* Na3TaO4 in I-42m: PBEsol formation energy per atom -2.27 eV/atom
* O1-NiO2 in P-3m1, +3.38% shear strain between [11-20] and [1-100]: r2SCAN+rVV10 (remark: doubtful) average electron effective mass 0.76 m_0
* Pd3In2Sn3 in R-3m: HSE06 electronic density of states near the Fermi level (within about 0.2 eV) 0.314 states/eV per atom
* Cs2CuBiCl6 in I4/mmm, at the lattice parameters of Cs2CuAuCl6: r2SCAN G_VRH 13.12 GPa, Young's modulus (Voigt–Reuss–Hill average) 34.95 GPa, elastic modulus C11 71.78 GPa, elastic modulus C12 37.08 GPa, elastic modulus C13 23.23 GPa
* AlBN2 in P3m1, +1.5% biaxial strain in the (0001) plane: PBEsol volume 8.4 A^3/atom
* TaPt3Se6Te2 in P3m1: HSE06+D3(BJ) electronic density of states near the Fermi level (within about 0.4 eV) 0.290 states/eV per atom
* Fe6SiC2F6 in P-31m, on the lattice of Ti6SiC2F6: r2SCAN+rVV10 nearest-neighbor distance averaged over all atoms 2.062 angstrom, Fe-site bond length averaged over the 6 nearest neighbours 2.179 angstrom
* Ba2Mg4GaSn3 in P-4m2, +1.5% uniaxial strain along [001]: r2SCAN+rVV10 calculated bandgap energy 0.00 eV